| Formula | Space group | Case | Functional | Result |
|---|---|---|---|---|
| KLiTaNbO₆ | R3 | - | DFT-PBEsol | ρ 5.627 g/cm^3; average nearest-neighbor distance ⟨d_NN⟩ 2.004 Å; cell parameter a 5.529 Å; lattice constant c 13.90 Å; avg. NN distance at the K site (6 neighbors) 2.685 Å |
| MoWSe₆ | P4mm | - | DFT-PBE | ρ 4.159 g/cm^3; average nearest-neighbor distance ⟨d_NN⟩ 2.353 Å; cell parameter a 6.687 Å; mean radius of the first coordination shell around the selenium site 2.414 Å |
| TaSi3C2Ge2 | Cm | - | DFT-PBE | ρ 6.140 g/cm^3; average nearest-neighbor distance ⟨d_NN⟩ 2.056 Å; cell parameter a 15.99 Å; unit cell dimension b 3.001 Å; lattice constant c 5.163 Å; conventional-cell β 108.5 ° |
| ReAg | Cmmm | - | DFT-r2SCAN | ρ 15.32 g/cm^3; average nearest-neighbor distance ⟨d_NN⟩ 2.690 Å; cell parameter a 2.773 Å; unit cell dimension b 4.609 Å; lattice constant c 4.986 Å; avg. NN distance at the Re site (14 neighbors) 2.950 Å |
| BaEuAl₈ | Cmmm | - | DFT-PBE | ρ 3.734 g/cm^3; average nearest-neighbor distance ⟨d_NN⟩ 2.804 Å; cell parameter a 6.305 Å; unit cell dimension b 11.26 Å; lattice constant c 6.327 Å; avg. NN distance at the Eu site (16 neighbors) 3.501 Å |
| NaPSSe | R3m | - | DFT-PBE | ρ 3.349 g/cm^3; average nearest-neighbor distance ⟨d_NN⟩ 2.628 Å; cell parameter a 3.725 Å; lattice constant c 20.43 Å; avg. NN distance at the P site (6 neighbors) 2.565 Å |
| KScHf₂O₆ | P4/mmm | - | DFT-PBE | ρ 6.543 g/cm^3; average nearest-neighbor distance ⟨d_NN⟩ 2.193 Å; cell parameter a 4.072 Å; lattice constant c 8.222 Å; avg. NN distance at the Hf site (6 neighbors) 2.062 Å |
| Hg₂Sb₂Te₅ | P-3m1 | 43% unlike-species pairs, P-3m1 ordering | DFT-PBEsol | ρ 8.090 g/cm^3; average nearest-neighbor distance ⟨d_NN⟩ 3.008 Å; cell parameter a 4.344 Å; lattice constant c 32.22 Å |